DFT results

ZnCd5O6 (R32) was studied in r²SCAN (remark: doubtful: the cell and its end members may not have kept one structure), where its E_mix (ref. CdO and ZnO, both P63/mmc) equals 21.49 meV atom⁻¹.